Calculated properties

[r2SCAN] Cs3MoO3 (cesium molybdenum oxide) (P-1): formation energy = -1.7 eV/atom
[r2SCAN] ScLiSiO4 (Pmn21): formation energy = -3.0 eV/atom
[HSE06] CaW2O7 (R-3m): formation energy = -2.4 eV/atom
[r2SCAN+rVV10] NaPt2BeAs (sodium platinum beryllium arsenide) (I4/mmm): formation energy = -0.6 eV/atom